Computed values

* BaSrAu2S2H2 (space group P4mm): DFT (PBEsol) heat of formation -0.68 eV/atom
* tetragonal MnNb3 (space group P4/nmm, #129): HSE06 hybrid DFT (remark: not the ground state) heat of formation 0.06 eV/atom
* orthorhombic TiW3S6Te2 (space group Imm2, #44): rVV10 heat of formation -0.74 eV/atom
* orthorhombic Zn2Ni4TiGe (space group Immm, #71): HSE06 hybrid DFT (remark: doubtful: it includes the strain energy of another functional's geometry) heat of formation -0.33 eV/atom